Computed values

HSE predicts that InGaS₂ (I4/mcm, no. 140) has a density of states N(E) averaged over approximately E_F ± 0.4 eV of 0.074 states/eV per atom.